DFT results

According to DFT-HSE06, La$_{2}$MgMnO$_{6}$ (lanthanum magnesium manganese oxide) (No. 148) has an atomic volume of 11.6 Å³/atom.

According to DFT-r2SCAN, Heusler Co$_{2}$FeSn(311) has a γ$_{surf}$ of 1.86 J/m2.

According to DFT-HSE06, TlAlO$_{2}$ (thallium aluminum oxide) (No. 227) has a calculated minimum direct band gap of 3.71 eV.

At the DFT-r2SCAN level, the Mn-Be compound MnBe$_{2}$ (No. 194) shows a mass per unit volume of 4.32 g cm⁻³, an E$_{hull}$ (compound itself excluded from the hull) of -116 meV/atom, a cohesive energy per atom of 3.85 eV per atom and a density of states at the Fermi level of 0.19 per eV per atom. As measured, MnBe2 (P63/mmc) has a density of 4.494 g/cm³ (X-ray density).

At the PBEsol+DMFT at 600 K, paramagnetic level, Ni2InSbO6 (R3) shows a largest instantaneous local magnetic moment along one axis from DMFT of 1.92 μ_B, a largest long-lived local moment along one axis in paramagnetic DMFT of 1.89 μ_B and an energy gap from paramagnetic DMFT of 2.4 eV.

According to DFT-r2SCAN, shandite Co$_{3}$Sn$_{2}$S$_{2}$ has a K$_{0}$ of 113 GPa.

At the DFT-r2SCAN level, ordered MgSn$_{0.5}$Ge$_{0.5}$P$_{2}$ (No. 82) shows a shear modulus G of 32 GPa and a modulus of elasticity of 83 GPa.

At the DFT-r2SCAN level, CoPTe (Pbca) shows a total magnetic moment per atom of 0.00 μ_B/atom.